Calculated properties

Formula; Case; Method; Length of the Ru–C bond that is cleaved in the reaction [Å]; Mayer bond order (MBO) of the Ru–C bond cleaved during the reaction; Length of the H–O bond that is cleaved in the reaction [Å]; Mayer bond order (MBO) of the H–O bond cleaved during the reaction; Ru-O internuclear distance for the bond formed in going from reactants to products [Å]; Ru-O Mayer bond order (bond formed by the reaction)
reactant complex of the gas-phase reaction Ru(dmpd)2 + C6H5OH → Ru(OC6H5)(dmpd) + Hdmpd; "singlet; second reactant: a molecular model of a phenolic hydroxyl; surface modeled: an oxidised carbon mask, or a resist; Hdmpd: 2,4-dimethyl-1,3-pentadiene, dmpd: 2,4-dimethylpentadienyl"; ωB97X-D3(BJ); 2.16; 2.83; 0.98; 0.88; 3.73; 0.00